Within HSE06 ΔSCF on r²SCAN+rVV10 geometries, a surface In atom (bonded to 5 O, and to Cl of the adsorbate; 1.3 Å below the adsorbate-free surface's top heavy atom) beside intact adsorbed MoO2Cl2 on clean bixbyite In2O3(111) surface (θ = 0.56 nm⁻²) (remark: its lab check passed, but had no case like this; at best metastable, as a reacted form is lower) is found to have an In 3d5/2 core-level shift with respect to the substrate line of 0.55 eV.